Compound & Space group & System & Method & Result \\
\hline
cubic PtRe$_{3}$ & Pm-3m, cubic & in the unit cell of Mn$_{3}$Pt & PBEsol & average nearest-neighbor distance ⟨d$_{NN}$⟩ 2.545 Å; avg. NN distance at the Re site (12 neighbors) 2.545 Å \\
tetragonal Ni$_{2}$CdMn & I4/mmm, tetragonal & in the unit cell of MnCdAl$_{2}$ & PBEsol & average nearest-neighbor distance ⟨d$_{NN}$⟩ 2.767 Å; avg. NN distance at the Ni site (12 neighbors) 2.789 Å \\
SnS$_{2}$ & - & two-dimensional crystal, biaxial in-plane strain ε = +2.4% & r2SCAN & average nearest-neighbor distance ⟨d$_{NN}$⟩ 2.599 Å; thickness excluding van der Waals radii 2.864 Å; shortest Sn–X distance (X in the first shell) 2.599 Å; longest Sn bond length in the first coordination shell 2.599 Å \\
monoclinic Sn$_{2}$TiS$_{4}$Se$_{2}$ & C2/m, monoclinic & in the unit cell of ZrSn$_{2}$S$_{4}$Se$_{2}$ & r²SCAN+rVV10 & average nearest-neighbor distance ⟨d$_{NN}$⟩ 2.555 Å; avg. NN distance at the Ti site (6 neighbors) 2.562 Å \\
rhombohedral AgCu$_{2}$Sn$_{3}$S$_{8}$ & R-3m, rhombohedral & in the unit cell of Ti$_{3}$Cu$_{2}$AgS$_{8}$ & r2SCAN & average nearest-neighbor distance ⟨d$_{NN}$⟩ 2.285 Å; avg. NN distance at the Sn site (6 neighbors) 2.508 Å \\
rhombohedral Ni$_{2}$PtTe$_{3}$Se$_{3}$ & R3, rhombohedral & in the unit cell of PtPd$_{2}$Te$_{3}$Se$_{3}$ & r²SCAN+rVV10 & average nearest-neighbor distance ⟨d$_{NN}$⟩ 2.538 Å; avg. NN distance at the Ni site (6 neighbors) 2.540 Å \\
cubic InCuIrTi & F-43m, cubic & in the unit cell of ZrIrCuIn & r2SCAN & average nearest-neighbor distance ⟨d$_{NN}$⟩ 2.804 Å; avg. NN distance at the Ti site (8 neighbors) 2.804 Å \\
orthorhombic Cd$_{3}$Mg$_{2}$S$_{3}$Se$_{2}$ & Imm2, orthorhombic & +1% [001] uniaxial strain, lateral dimensions fixed & HSE06 & average nearest-neighbor distance ⟨d$_{NN}$⟩ 2.538 Å; shortest Cd–X distance (X in the first shell) 2.562 Å; longest Cd bond length in the first coordination shell 2.651 Å \\
cubic WO$_{3}$ & Pm-3m, cubic & strained +4.5% in shear between [110] and [001] & HSE06 & average nearest-neighbor distance ⟨d$_{NN}$⟩ 1.895 Å; shortest O–X distance (X in the first shell) 1.895 Å; longest O bond length in the first coordination shell 1.895 Å \\
tetragonal PdCo$_{2}$Fe & P4/mmm, tetragonal & in the unit cell of FeCo$_{2}$Ni & PBEsol & average nearest-neighbor distance ⟨d$_{NN}$⟩ 2.458 Å; avg. NN distance at the Pd site (12 neighbors) 2.464 Å \\
tetragonal MnRbSb & P4/nmm, tetragonal & in the unit cell of RbMnBi & PBEsol & average nearest-neighbor distance ⟨d$_{NN}$⟩ 3.068 Å; avg. NN distance at the Sb site (4 neighbors) 2.759 Å \\
orthorhombic Al$_{6}$Co$_{6}$Ti & Immm, orthorhombic & +2% equibiaxial strain in (001), other strain components zero & PBEsol & average nearest-neighbor distance ⟨d$_{NN}$⟩ 2.474 Å; shortest Ti–X distance (X in the first shell) 2.677 Å; longest Ti bond length in the first coordination shell 3.168 Å \\